compound  case  theory  remark  result
RuAl (CsCl-type) (210) plane, Al-terminated, no roughness or adsorbates  primitive in-plane cell  PBEsol + Boltzmann transport  the same calculation in r2SCAN missed its lab check on pure metals  fraction of drift momentum lost in surface scattering, 1 - p (0 if specular) 0.575; Δρ·d per surface, thick-film limit, averaged over current directions 5.81 μΩ cm nm; dρ/d(1/t) per surface in the thick-film limit, J ∥ [001] 1.28 μΩ cm nm; dρ/d(1/t) per surface in the thick-film limit, J ∥ [1-20] 10.35 μΩ cm nm; unrelaxed 1 − p, with p the Fuchs specularity parameter (0 for specular reflection) 0.593; resistivity increase due to surface scattering times film thickness, per surface, for thick films with specularity set to zero 10.11 μΩ cm nm
fcc Cu(111) with a thin Ti capping layer prepared by melt-quenching  layer areal density 26 atoms/nm², average of 2 samples, 89 Å² in-plane cell  LAK + Boltzmann transport  the same calculation in r2SCAN missed its lab check; a learned potential made the layer; so thin a layer can crystallize, which makes the result depend on the cell; a lower electronic state was found but not used  fraction of drift momentum lost in surface scattering, 1 - p (0 if specular) 0.743; (ρ_film − ρ0)·t/2 for a thick film with two identical surfaces 8.72 μΩ cm nm
Ru adatom on MnP-type NiSi(010), one per surface cell  surface unit cell of area 114 Å²  PBEsol + Boltzmann transport  the same calculation in r2SCAN missed its lab check on pure metals  fraction of drift momentum lost in surface scattering, 1 - p (0 if specular) 0.718; Δρ·d per surface, thick-film limit, averaged over current directions 15.60 μΩ cm nm; dρ/d(1/t) per surface in the thick-film limit, J ∥ [100] 11.52 μΩ cm nm; dρ/d(1/t) per surface in the thick-film limit, J ∥ [001] 19.67 μΩ cm nm; cross section for diffuse scattering per defect 36.9 Å²; excess ρ·t over the clean surface for a normalized defect density of 1 nm⁻² 8.02 μΩ cm nm
bcc Mo(211) with a flat, clean surface  primitive surface cell  PBEsol + Boltzmann transport  the same calculation in r2SCAN missed its lab check  fraction of drift momentum lost in surface scattering, 1 - p (0 if specular) 0.413; Δρ·d per surface, thick-film limit, averaged over current directions 4.61 μΩ cm nm; dρ/d(1/t) per surface in the thick-film limit, J ∥ [1-1-1] 3.65 μΩ cm nm; dρ/d(1/t) per surface in the thick-film limit, J ∥ [01-1] 5.57 μΩ cm nm; unrelaxed 1 − p, with p the Fuchs specularity parameter (0 for specular reflection) 0.446; resistivity increase due to surface scattering times film thickness, per surface, for thick films with specularity set to zero 11.14 μΩ cm nm
fcc Ir(100) with 0.25 ML of Ir adatoms on random lattice sites  2 structures sampled and averaged, surface repeat unit of 118 Å²  PBEsol + Boltzmann transport  the same calculation in r2SCAN missed its lab check  fraction of drift momentum lost in surface scattering, 1 - p (0 if specular) 0.712; (ρ_film − ρ0)·t/2 for a thick film with two identical surfaces 5.23 μΩ cm nm
Al-terminated CsCl-type NiAl(111) roughened by a half-monolayer strip of its own atoms between two straight steps  steps about 14.0 Å apart, 114 Å² surface cell  r²SCAN + Boltzmann transport  this method missed its lab check on pure metals  fraction of drift momentum lost in surface scattering, 1 - p (0 if specular) 0.787; Δρ·d per surface, thick-film limit, averaged over current directions 12.43 μΩ cm nm; thick-film resistivity increase times thickness per surface for current along [10-1], parallel to the steps 10.35 μΩ cm nm; per-surface coefficient of the 1/thickness term in thick-film resistivity along [1-21], across the steps 14.53 μΩ cm nm
O/W(110) (bcc) with one O adatom per cell  surface unit cell of area 114 Å²  LAK + Boltzmann transport  the same calculation in r2SCAN missed its lab check  fraction of drift momentum lost in surface scattering, 1 - p (0 if specular) 0.235; Δρ·d per surface, thick-film limit, averaged over current directions 3.84 μΩ cm nm; dρ/d(1/t) per surface in the thick-film limit, J ∥ [001] 4.82 μΩ cm nm; dρ/d(1/t) per surface in the thick-film limit, J ∥ [1-10] 2.86 μΩ cm nm; cross section for diffuse scattering per defect 23.5 Å²; excess ρ·t over the clean surface for a normalized defect density of 1 nm⁻² 3.84 μΩ cm nm
atomically flat, clean C40 NbSi2 (10-10) surface with Nb termination  (Si) subsurface layer 0.66 Å below the top layer as cut, p(1×1) cell  r²SCAN + Boltzmann transport  this method missed its lab check on pure metals  fraction of drift momentum lost in surface scattering, 1 - p (0 if specular) 0.382; Δρ·d per surface, thick-film limit, averaged over current directions 12.39 μΩ cm nm; dρ/d(1/t) per surface in the thick-film limit, J ∥ [1-210] 12.82 μΩ cm nm; dρ/d(1/t) per surface in the thick-film limit, J ∥ [0001] 11.94 μΩ cm nm; unrelaxed 1 − p, with p the Fuchs specularity parameter (0 for specular reflection) 0.403; resistivity increase due to surface scattering times film thickness, per surface, for thick films with specularity set to zero 32.40 μΩ cm nm
fcc Cu(111) with an ordered (1×1) O monolayer  primitive in-plane cell  LAK + Boltzmann transport  the same calculation in r2SCAN missed its lab check; the layer's order was imposed; the layer has no moiré or disorder to scatter from  fraction of drift momentum lost in surface scattering, 1 - p (0 if specular) 0.203; (ρ_film − ρ0)·t/2 for a thick film with two identical surfaces 2.38 μΩ cm nm
Si-terminated fluorite NiSi2(100) with a flat, clean surface  primitive in-plane cell  r²SCAN + Boltzmann transport  this method missed its lab check on pure metals  fraction of drift momentum lost in surface scattering, 1 - p (0 if specular) 0.093; (ρ_film − ρ0)·t/2 for a thick film with two identical surfaces 1.88 μΩ cm nm; unrelaxed 1 − p, with p the Fuchs specularity parameter (0 for specular reflection) 0.110; resistivity increase due to surface scattering times film thickness, per surface, for thick films with specularity set to zero 20.18 μΩ cm nm
fcc Rh(100) with one adsorbed C atom per cell  116 Å² surface cell  LAK + Boltzmann transport  the same calculation in r2SCAN missed its lab check  fraction of drift momentum lost in surface scattering, 1 - p (0 if specular) 0.562; (ρ_film − ρ0)·t/2 for a thick film with two identical surfaces 3.71 μΩ cm nm; cross section for diffuse scattering per defect 14.2 Å²; excess ρ·t over the clean surface for a normalized defect density of 1 nm⁻² 0.94 μΩ cm nm
CsCl-type NiAl(110) under a thin melt-quenched SiOCH layer  layer of 61 atoms per nm², mean of 2 samples, 93 Å² surface cell  LAK + Boltzmann transport  the same calculation in r2SCAN missed its lab check on pure metals; a learned potential made the layer  fraction of drift momentum lost in surface scattering, 1 - p (0 if specular) 0.893; Δρ·d per surface, thick-film limit, averaged over current directions 12.43 μΩ cm nm; dρ/d(1/t) per surface in the thick-film limit, J ∥ [001] 8.67 μΩ cm nm; dρ/d(1/t) per surface in the thick-film limit, J ∥ [1-10] 16.20 μΩ cm nm
single N atom adsorbed on the fcc Al(111) surface in each periodic cell  surface unit cell of area 111 Å²  r²SCAN + Boltzmann transport  this method missed its lab check  fraction of drift momentum lost in surface scattering, 1 - p (0 if specular) 0.690; (ρ_film − ρ0)·t/2 for a thick film with two identical surfaces 6.54 μΩ cm nm; cross section for diffuse scattering per defect 23.6 Å²; excess ρ·t over the clean surface for a normalized defect density of 1 nm⁻² 2.24 μΩ cm nm
Al-terminated θ-CuAl2(100) surface with one F adatom per supercell  as-cut d12 = 1.09 Å, second layer (Al), 115 Å² surface cell  LAK + Boltzmann transport  the same calculation in r2SCAN missed its lab check on pure metals; the bare face reconstructs in this cell  fraction of drift momentum lost in surface scattering, 1 - p (0 if specular) 0.488; Δρ·d per surface, thick-film limit, averaged over current directions 7.26 μΩ cm nm; dρ/d(1/t) per surface in the thick-film limit, J ∥ [001] 6.06 μΩ cm nm; dρ/d(1/t) per surface in the thick-film limit, J ∥ [010] 8.47 μΩ cm nm; cross section for diffuse scattering per defect 0.8 Å²; excess ρ·t over the clean surface for a normalized defect density of 1 nm⁻² 0.11 μΩ cm nm
fcc Ir(111) with a thin Ru capping layer prepared by melt-quenching  layer areal density 31 atoms/nm², average of 2 samples, 102 Å² in-plane cell  PBEsol+SOC + Boltzmann transport  the same calculation in r2SCAN missed its lab check; a learned potential made the layer; so thin a layer can crystallize, which makes the result depend on the cell  fraction of drift momentum lost in surface scattering, 1 - p (0 if specular) 0.481; (ρ_film − ρ0)·t/2 for a thick film with two identical surfaces 3.00 μΩ cm nm
C54 TiSi2(001) with 8.3 H atoms per nm², deposited at random and annealed  mean of 2 samples, 157 Å² surface cell, with a the shortest axis and c the longest  r²SCAN + Boltzmann transport  this method missed its lab check on pure metals; the bare face reconstructs in this cell  fraction of drift momentum lost in surface scattering, 1 - p (0 if specular) 0.763; Δρ·d per surface, thick-film limit, averaged over current directions 12.54 μΩ cm nm; dρ/d(1/t) per surface in the thick-film limit, J ∥ [100] 13.94 μΩ cm nm; dρ/d(1/t) per surface in the thick-film limit, J ∥ [010] 11.12 μΩ cm nm